Calculated properties

hybrid DFT (HSE06) gives Pb3Zn4Se7 (Cm) a heat of formation of -0.63 eV/atom.